Pnma Ru2Si(001) on P42/mnm SnO2(110) by r2SCAN+rVV10 (remark: this method failed a lab check: work of separation) -> work of separation 2.02 J/m2
tetragonal InGaSb2(001) [zincblende (100)] deposited on orthorhombic Ba2PdF6(100) by r2SCAN+rVV10 -> work of separation 1.08 J/m2, shortest interfacial contact distance 1.95 Å, interface dipole (ID) -0.48 eV
TiO2(100) [P42/mnm] deposited on L-Mg2NF(001) by r2SCAN+rVV10 -> work of separation 1.14 J/m2, shortest interfacial contact distance 1.86 Å, interface dipole (ID) 1.79 eV
hexagonal YCuO2(11-20) deposited on trigonal Te(10-10) by r2SCAN+rVV10 -> work of separation 0.49 J/m2, shortest interfacial contact distance 2.75 Å, interface dipole (ID) -0.45 eV
I4/mmm TiGa3(001) on Fm-3m PbSe(100) by r2SCAN+rVV10 (remark: this method failed a lab check: work of separation) -> work of separation 1.41 J/m2
zinc-blende AlSb(110) deposited on cubic CdSe(110), coincidence cell 2 by r2SCAN+rVV10 -> work of separation 0.60 J/m2, shortest interfacial contact distance 2.43 Å, interfacial dipole step Δ_dip -0.04 eV
rhombohedral InGaZnO4(11-20) deposited on loellingite FeAs2(010) by r2SCAN+rVV10 -> work of separation 0.97 J/m2, shortest interfacial contact distance 1.77 Å, interface dipole (ID) -0.42 eV
orthorhombic SnS(100) deposited on rhombohedral Ge4As2Te7(0001) by r2SCAN+rVV10 -> work of separation 0.32 J/m2, shortest interfacial contact distance 3.45 Å, interface dipole (ID) -0.06 eV
tetragonal Ta5Ge3(101) deposited on delafossite PtCoO2(0001) by r2SCAN+rVV10 -> work of separation 6.34 J/m2, shortest interfacial contact distance 2.50 Å, contact potential difference Φ(Ta5Ge3) − Φ(PtCoO2) -1.25 eV
γ′-Cu3Al(100) deposited on orthorhombic MgB4(100) by r2SCAN+rVV10 (remark: this method failed a lab check: work of separation) -> work of separation 1.71 J/m2
triclinic HfZrO4(110) [baddeleyite (110)] deposited on TiO2(100) [P42/mnm] by r2SCAN+rVV10 -> work of separation 1.18 J/m2, shortest interfacial contact distance 1.85 Å, interface dipole (ID) -1.46 eV
I4/mmm Ca4Bi2O(001) on Pnma GeSe(100) by r2SCAN+rVV10 -> work of separation 0.67 J/m2, shortest interfacial contact distance 3.00 Å, interface dipole (ID) -0.23 eV
tetragonal Cu2HgSiTe4(110) deposited on rhombohedral Sb2TeSe2(0001) by r2SCAN+rVV10 -> work of separation 0.27 J/m2, shortest interfacial contact distance 2.55 Å
β-Ta2N(10-10) deposited on orthorhombic AlInN2(010) [wurtzite (10-10)] by r2SCAN+rVV10 (remark: this method failed a lab check: work of separation) -> work of separation 3.18 J/m2
fluorite-type NiSi2(110) deposited on cubic PbSe(110) by r2SCAN+rVV10 (remark: this method failed a lab check: work of separation) -> work of separation 0.80 J/m2
Cmcm VB(010) on R3m BaTiO3(11-20) by r2SCAN+rVV10 (remark: this method failed a lab check: work of separation) -> work of separation 2.12 J/m2